Computed values

Calculations on a substitutional Bi dopant in cubic diamond (C) (charge state +1) with GGA-PBEsol (remark: from a small supercell, whose images affect the defect strongly) yield an on-site force constant of Bi (in any direction) of 55.3 eV/Å².

Calculations on Bi incorporated on the Al sublattice in wurtzite AlN in #186 (charge state +2) with GGA-PBEsol (remark: from a small supercell, whose images affect the defect strongly) yield an on-site force constant of Bi (softest direction) of 25.9 eV/Å², an on-site force constant of Bi (intermediate direction) of 29.5 eV/Å² and an on-site force constant of Bi (stiffest direction) of 29.5 eV/Å².

With HSE, we obtain for Bi on Si's site in 3C-SiC in F-43m (charge +1) (remark: from a small supercell, whose images affect the defect strongly) an on-site force constant of Bi (in any direction) of 28.5 eV/Å².

Calculations on Bi on Ge's site in diamond-cubic Ge in Fd-3m (charge +1) with GGA-PBEsol (remark: the host's gap nearly or wholly closes in this functional) yield an on-site force constant of Bi (in any direction) of 10.0 eV/Å².